Computed values

## As2CaMgRb2 (space group P-4m2), on the lattice of Rb2CaMgSb2
GGA-PBEsol results
remark: without LO-TO splitting
highest zone-center phonon frequency: 217 cm⁻¹

## In3Ga2AlAs6 (space group C222)
r²SCAN results
remark: without LO-TO splitting
highest zone-center phonon frequency: 342 cm⁻¹